[GGA-PBE] hexagonal MoC₂ (P6₂22, no. 180): volume per atom = 8.8 Å3/atom